amorphous In-Ga oxide (In:Ga = 1:2), metal with the most spin at an O vacancy (charge +1)
functional: LAK on r2SCAN geometries
remark: not checked against measurements; a learned potential made the glass; the isotropic part lacks core polarization; such forms are almost never the stable ones; some sites may ionize in a larger cell
isotropic ⁶⁹Ga hyperfine coupling (highest of 19 sites where that is Ga): 4059 MHz
scatter (1σ) of the isotropic ⁶⁹Ga hyperfine coupling (over 19 sites where that is Ga): 857 MHz

Al(CH₃) adsorbed on the Mo (110) facet
functional: rev-vdW-DF2
remark: this method missed its lab check
formation energy w.r.t. Al(s) + CH₄(g) + H₂(g): -0.63 eV

a-Al₂O₃ slab with 7.2 surface OH per nm², reaction MoCl5 → MoCl4* + Cl* at a full inhibitor layer of methanesulfonic acid (bound by MeSO3H + OH* → CH3SO3* + H2O; 3.6 per nm²), simulation cell cross-section 1.11 nm²
functional: r2SCAN+rVV10
remark: one patch of a glass that a learned potential made; the slab has a lower form
TS bond length of the reacting Mo–O pair: 2.09 Å
TS bond length of the reacting Cl–Al pair: 2.57 Å
TS bond length of the reacting Mo–Cl pair: 2.88 Å
TS bond length of the reacting O–Al pair: 1.88 Å

CH₃C(N)NCHO* → CH₃C(N)NCO* + H* on Cu(111)
functional: harmonic transition-state theory on r2SCAN+rVV10//rev-vdW-DF2
remark: the same calculation in rev-vdW-DF2 missed its lab check on barriers
log10 of the forward rate coefficient in s⁻¹ at 200 °C: 2.7
log10 of the forward rate coefficient in s⁻¹ at 300 °C: 4.8
log10 of the forward rate coefficient in s⁻¹ at 400 °C: 6.2
log10 of the reverse rate coefficient in s⁻¹ per surface site at 300 °C, for unit coverages of the reacting species: 7.4

rhombohedral aluminum fluoride, Mo incorporated on the Al sublattice (Mo(Al))
functional: r2SCAN meta-GGA
molybdenum Bader net charge at a total defect charge of +3: 3.29 e
molybdenum Bader net charge at a total defect charge of +2: 3.00 e
molybdenum Bader net charge at a total defect charge of +1: 2.64 e
molybdenum Bader net charge at a total defect charge of 0: 2.18 e
molybdenum Bader net charge at a total defect charge of -1: 1.56 e

amorphous InGaZnO_x (In/Ga/Zn molar ratio 1/3/6), Zn atom (neighbours O at 1.93, 2.04 and 2.08 Å; H at 1.82 Å; nearest metal Zn at 2.84 Å; 1.69 Å from the defect) at an O vacancy holding one H (charge 0; as H on metal; the missing O was bonded to 1 In, 1 Ga and 2 Zn; nearest metals Zn at 1.7 Å, Zn at 1.9 Å, Ga at 2.2 Å, In at 2.3 Å and Zn at 2.8 Å)
functional: HSE06 on r2SCAN geometries
remark: not checked against measurements; a learned potential made the glass; it may ionize in a larger cell; the isotropic part lacks core polarization; this form is never the stable one in HSE06
isotropic part of the ⁶⁷Zn hyperfine interaction: 158 MHz
smallest-magnitude principal value of the ⁶⁷Zn hyperfine tensor: 150 MHz
⁶⁷Zn hyperfine principal value (intermediate in magnitude): 154 MHz
largest-magnitude principal component of the zinc-67 hyperfine interaction: 170 MHz

gaseous TiF4(C2H4), name: (ethylene)tetrafluorotitanium
functional: ωB97X-D3(BJ)
minimum bond angle θ(F–Ti–F): 102 degrees
widest angle at titanium between two Ti–F bonds: 116 degrees

BH adsorbed on the Co (0001) facet
functional: rev-vdW-DF2
remark: this method missed its lab check
ΔE_form (ref. BH₃(g) and H₂(g)): -1.26 eV